Calculated properties

| Formula | Space group | Method | Remark | Bulk modulus B [GPa] | experiment |
|---|---|---|---|---|---|
| Pd3In | Pmm2 | PBEsol | - | 167 | - |
| LaInTe2 | R3m | PET-MAD-S 1.6 (machine-learned potential) | - | 25 | - |
| SrLaAuGa | F-43m | PET-OMat-S (machine-learned potential) | - | 48 | - |
| In2AuSn2 | P3m1 | PBEsol | - | 57 | - |
| LiCa4P3N6 | Im-3m | HSE06 | - | 64 | - |
| Rh4Cu | I4/m | HSE06 | - | 253 | - |
| Nb2AuC | R-3m | PBEsol | - | 211 | - |
| AgCu2InS4 | I-42m | PBEsol | - | 80 | - |
| Ta2V3Co | R-3m | PBEsol | - | 226 | - |
| ZnGePAs | Cc | PET-OMat-S (machine-learned potential) | - | 65 | - |
| Sn2Ge3 | R3m | PET-OMat-S (machine-learned potential) | - | 47 | - |
| TaPdSi | P-62m | PBEsol | - | 222 | - |
| Ga2Al2PSb3 | Fmm2 | PBEsol | - | 59 | - |
| CdYZn4 | P6/mmm | MACE-MPA-0 (machine-learned potential) | - | 65 | - |
| BeAg2SnSe4 | I-4 | PBEsol | - | 60 | - |
| Y6Co4NiPd | I4/mmm | PBEsol | - | 95 | - |
| Pd7Ga | Fm-3m | MACE-MPA-0 (machine-learned potential) | - | 147 | - |
| MgPtPdSn | F-43m | HSEsol | - | 148 | - |
| Sc2CuAl3 | P-6m2 | PBEsol | - | 92 | - |
| NaPbSb | P4/nmm | PBEsol | - | 22 | - |
| MgLuCu3Ag | R3m | PET-OMAD-S (machine-learned potential) | - | 99 | - |
| ZrPt2SSe5 | P3m1 | HSE06+D3(BJ) | - | 60 | - |
| CaIn2PbCl6 | R3 | PET-MAD-S 1.6 (machine-learned potential) | - | 19 | - |
| rutile tin(IV) oxide | - | PBEsol | - | 191 | bulk modulus = 211.73 GPa (rutile, 298 K, isothermal, Hill average from single-crystal constants, ultrasonic pulse) |
| HfTi3C2N2 | P4/mmm | SevenNet-0 (machine-learned potential) | - | 247 | - |
| Al2SeSBr2 | P-1 | rVV10 | doubtful: it relaxed to a cell whose proportions differ from the given one's by over 8% | 18 | - |
| BaPdCuSi | R3m | PET-MAD-S 1.6 (machine-learned potential) | - | 62 | - |
| MgTiPtZn | F-43m | PET-OMat-S (machine-learned potential) | - | 120 | - |
| Pt5ZnAl2 | Cmmm | PBEsol | - | 229 | - |
| ZrTiNbN3 | P312 | PET-OMat-S (machine-learned potential) | - | 248 | - |
| KLi2SbS4 | I-42m | HSE06 | - | 26 | - |
| Rb2LaBiSe4 | P2/m | PET-MAD-S 1.6 (machine-learned potential) | - | 33 | - |